DFT results

As2InSc6Se3 in C2/m | DFT (r2SCAN) | heat of formation -1.51 eV atom⁻¹